First-principles data

At the PBE0-D3(BJ)/SMD//B3LYP-D4 level, the aqueous cleavage of the Si-O bond of Si(OSiH3)3-OSiH3 (a cluster model of SiO2) by acid hydrolysis with H3O⁺ (3 further explicit waters, etchant at 1 mol/L, associative path) (remark: this method missed its lab check; the vibrations don't confirm a saddle; probably too high, as the hydronium must stay beside the bond) shows a relative Gibbs energy of TS1 (Si-O formation, 25 °C, separated reactants taken as zero) of 100.8 kJ/mol. At the ωB97M-V/SMD//B3LYP-D4 level, the wet-chemical oxidation of the Ge-Si bond in native-oxide-capped SiGe (Ge(OSiH3)(SiH3)2-SiH3 cluster) by aqueous H2O2 (with 3 extra water molecules treated explicitly, 1 mol L⁻¹ etchant, oxidation via a multistep mechanism) (remark: this method missed its lab check; in ωB97M-V/SMD it lies below a neighboring minimum, so is no barrier from that side) shows a Gibbs energy of activation for TS1 measured from the separated reactants (Si-O formation and H transfer, 25 °C) of 69.9 kJ/mol.